monoclinic Al4LaLuO12Sc2 [C2/m, No. 12] / MACE-MPA-0 (machine-learned potential) / volume: 11.4 A^3/atom